Simulation summary

formula; symmetry; system; theory; E_vac − E_VBM [eV]
scandium tantalate(100) surface; Pmn2_1; 5.9 Å thick layer; r2SCAN+rVV10; 7.2